According to r²SCAN, Sr3Fe2TeO9 (P-3m1) has a volumetric mass density of 5.80 g/cc, an E_compound − E_competing phases of -23 meV atom⁻¹ and a cohesive energy of 5.13 eV atom⁻¹.
At the r²SCAN+U level, CaMgGeO4 (Pnma) shows a volumetric mass density of 3.73 g/cc and an E_compound − E_competing phases of 0 meV atom⁻¹.
At the HSEsol level, Pb7PdGa16Te16Se16 (P1) shows a volumetric mass density of 6.17 g/cc and an E_compound − E_competing phases of 59 meV atom⁻¹.
At the r²SCAN+rVV10 level, BiCuTe2 (Pnma) shows a volumetric mass density of 7.38 g/cc, an E_compound − E_competing phases of 50 meV atom⁻¹ and a cohesive energy of 3.06 eV atom⁻¹.
At the r²SCAN level, τ-boride Al₃B₆Ni₂₀ shows a volumetric mass density of 7.84 g/cc, an E_compound − E_competing phases of -18 meV atom⁻¹, a cohesive energy of 5.26 eV atom⁻¹ and a total DOS at the Fermi energy of 0.44 per eV per atom.
According to r²SCAN+rVV10, Cs2ZnF4 (I4/mmm) has a volumetric mass density of 5.27 g/cc, an E_compound − E_competing phases of -8 meV atom⁻¹ and a cohesive energy of 3.87 eV atom⁻¹.
At the r²SCAN level, La2NiBi4 (P-4m2) shows a volumetric mass density of 9.35 g/cc, an E_compound − E_competing phases of 13 meV atom⁻¹, a cohesive energy of 3.83 eV atom⁻¹ and a total DOS at the Fermi energy of 0.60 per eV per atom.
According to LDA, BaPdZn (#194) has a volumetric mass density of 7.00 g/cc, an E_compound − E_competing phases of 9 meV atom⁻¹ and a total DOS at the Fermi energy of 0.49 per eV per atom.
According to r²SCAN, B₃₆CSi₉Tm₂ (#8) has a volumetric mass density of 3.41 g/cc and an E_compound − E_competing phases of -40 meV atom⁻¹.
According to r²SCAN+rVV10, Na2ICl (R-3m) has a volumetric mass density of 3.20 g/cc, an E_compound − E_competing phases of 36 meV atom⁻¹ and a cohesive energy of 3.03 eV atom⁻¹.
At the r²SCAN+rVV10 level, Hf2ZrN4 (Pnma) shows a volumetric mass density of 9.85 g/cc, an E_compound − E_competing phases of -9 meV atom⁻¹ and a cohesive energy of 7.44 eV atom⁻¹.
According to r²SCAN, MoN₂ (molybdenum dinitride) (#187) has a volumetric mass density of 7.26 g/cc, an E_compound − E_competing phases of 41 meV atom⁻¹ and a cohesive energy of 5.47 eV atom⁻¹.
According to r²SCAN+rVV10, GaSbTeZn (#31) has a volumetric mass density of 5.63 g/cc, an E_compound − E_competing phases of 25 meV atom⁻¹ and a cohesive energy of 2.85 eV atom⁻¹.
According to GGA-PBEsol, GeHfV (#129) has a volumetric mass density of 10.41 g/cc, an E_compound − E_competing phases of -71 meV atom⁻¹ and a total DOS at the Fermi energy of 0.39 per eV per atom.
At the r²SCAN level, K₂O₂ (potassium peroxide) (#64) shows a volumetric mass density of 2.44 g/cc, an E_compound − E_competing phases of -92 meV atom⁻¹ and a cohesive energy of 3.02 eV atom⁻¹. Measurements on it find a density of 2.4 g/cm³.
According to r²SCAN, Mg2FeNb2O8 (C2/c) has a volumetric mass density of 4.82 g/cc, an E_compound − E_competing phases of 46 meV atom⁻¹ and a cohesive energy of 6.07 eV atom⁻¹.